{"formula": "FeRuTe4", "sg": "P2/m", "xc": "r2SCAN with spin–orbit coupling", "valence-band spin splitting [meV]": 0.00, "linear-in-k valence-band spin-splitting parameter [eV Å]": 0.00, "SOC-induced conduction-band spin splitting [meV]": 0.00, "k-linear conduction-band spin-splitting coefficient [eV Å]": 0.00}
{"formula": "Rb2KAgCl4", "sg": "Cmcm", "xc": "r2SCAN with spin–orbit coupling", "valence-band spin splitting [meV]": 0.00, "linear-in-k valence-band spin-splitting parameter [eV Å]": 0.00, "SOC-induced conduction-band spin splitting [meV]": 0.00, "k-linear conduction-band spin-splitting coefficient [eV Å]": 0.00}
{"formula": "Br3CsZn", "sg": "C2/m", "xc": "r2SCAN with spin–orbit coupling", "valence-band spin splitting [meV]": 0.00, "linear-in-k valence-band spin-splitting parameter [eV Å]": 0.00, "SOC-induced conduction-band spin splitting [meV]": 0.00, "k-linear conduction-band spin-splitting coefficient [eV Å]": 0.00}
{"formula": "Al2Cs2H6O7", "sg": "Aea2", "xc": "r2SCAN with spin–orbit coupling", "valence-band spin splitting [meV]": 0.00, "SOC-induced conduction-band spin splitting [meV]": 0.00}
{"formula": "Ba3ScIrO6", "sg": "R-3c", "xc": "r2SCAN with spin–orbit coupling", "valence-band spin splitting [meV]": 0.00, "linear-in-k valence-band spin-splitting parameter [eV Å]": 0.00, "SOC-induced conduction-band spin splitting [meV]": 0.00, "k-linear conduction-band spin-splitting coefficient [eV Å]": 0.00}
{"formula": "CaGa2S4 (calcium gallium sulfide)", "sg": "Fddd", "xc": "r2SCAN with spin–orbit coupling", "valence-band spin splitting [meV]": 0.00, "linear-in-k valence-band spin-splitting parameter [eV Å]": 0.00, "SOC-induced conduction-band spin splitting [meV]": 0.00, "k-linear conduction-band spin-splitting coefficient [eV Å]": 0.00}
{"formula": "GeNa4O6Pd", "sg": "C2", "xc": "r2SCAN with spin–orbit coupling", "valence-band spin splitting [meV]": 87, "SOC-induced conduction-band spin splitting [meV]": 9}
{"formula": "Br3GaLiNa", "sg": "P2_1/m", "xc": "r2SCAN with spin–orbit coupling", "valence-band spin splitting [meV]": 0.00, "linear-in-k valence-band spin-splitting parameter [eV Å]": 0.00, "SOC-induced conduction-band spin splitting [meV]": 0.00, "k-linear conduction-band spin-splitting coefficient [eV Å]": 0.00}
{"formula": "HP2", "sg": "C2/m", "xc": "r2SCAN with spin–orbit coupling", "valence-band spin splitting [meV]": 0.00, "linear-in-k valence-band spin-splitting parameter [eV Å]": 0.00, "SOC-induced conduction-band spin splitting [meV]": 0.00, "k-linear conduction-band spin-splitting coefficient [eV Å]": 0.00}
{"formula": "C4H12N12Na2O6", "sg": "C2/m", "xc": "r2SCAN with spin–orbit coupling", "valence-band spin splitting [meV]": 0.00, "linear-in-k valence-band spin-splitting parameter [eV Å]": 0.00, "SOC-induced conduction-band spin splitting [meV]": 0.00, "k-linear conduction-band spin-splitting coefficient [eV Å]": 0.00}
{"formula": "CuRbSe3Zr", "sg": "P2_1/m", "xc": "r2SCAN with spin–orbit coupling", "valence-band spin splitting [meV]": 0.00, "linear-in-k valence-band spin-splitting parameter [eV Å]": 0.00, "SOC-induced conduction-band spin splitting [meV]": 0.00, "k-linear conduction-band spin-splitting coefficient [eV Å]": 0.00}
{"formula": "AgI6LuRb2", "sg": "Fm-3m", "xc": "r2SCAN with spin–orbit coupling", "valence-band spin splitting [meV]": 0.00, "linear-in-k valence-band spin-splitting parameter [eV Å]": 0.00, "SOC-induced conduction-band spin splitting [meV]": 0.00, "k-linear conduction-band spin-splitting coefficient [eV Å]": 0.00}
{"formula": "AgLi2S4Sb", "sg": "I-4", "xc": "r2SCAN with spin–orbit coupling", "valence-band spin splitting [meV]": 0.00, "SOC-induced conduction-band spin splitting [meV]": 0.00}
{"formula": "C10H16N2O9S3", "sg": "P-1", "xc": "r2SCAN with spin–orbit coupling", "valence-band spin splitting [meV]": 0.00, "linear-in-k valence-band spin-splitting parameter [eV Å]": 0.00, "SOC-induced conduction-band spin splitting [meV]": 0.00, "k-linear conduction-band spin-splitting coefficient [eV Å]": 0.00}
{"formula": "Ag2S (disilver sulfide)", "sg": "P4/nmm", "xc": "r2SCAN with spin–orbit coupling", "valence-band spin splitting [meV]": 0.00, "linear-in-k valence-band spin-splitting parameter [eV Å]": 0.00, "SOC-induced conduction-band spin splitting [meV]": 0.00, "k-linear conduction-band spin-splitting coefficient [eV Å]": 0.00}
{"formula": "Mg3BeAl8O16", "sg": "P63mc", "xc": "r2SCAN with spin–orbit coupling", "valence-band spin splitting [meV]": 0.00, "SOC-induced conduction-band spin splitting [meV]": 0.00}